DFT results

| Compound | Space group | System | Method | Result |
|---|---|---|---|---|
| high quartz (silicon(IV) oxide) | - | uniaxially strained by +3% along [0001] | PBEsol | E(ε) − E(0) 3.783 meV per atom; stress along the uniaxial loading direction (positive for tension) 3.024 GPa |
| ordered VSe$_{1.5}$Te$_{0.5}$ | P3m1 | cell parameters taken from Ta$_2$Se$_3$Te | PBE+D3(BJ) | average nearest-neighbor distance 2.546 angstrom; mean bond length between the V site and its 6 nearest neighbours 2.565 angstrom |
| Ba3ZrTi2O9 | P4mm | at 5 GPa | PET-OMat-S (machine-learned potential) | mean atomic volume 13.5 Å³ per atom |
| GaAl$_2$Sb$_3$ | P3m1 | - | HSE06@PBE | calculated direct gap E$_g$,dir 0.953 eV |